First-principles data

monoclinic Ag4Co4CuRu3 (Cm, monoclinic) was studied in MACE-MPA-0 (machine-learned potential), where its volume per atom equals 14.3 A^3/atom.